Compound, Symmetry, System, Functional, Surface energy [J/m²]
Co8Pt3, C2/m, "(31-2) surface, ending in Co8Pt3 over Co8Pt3", DFT (r2SCAN), 1.9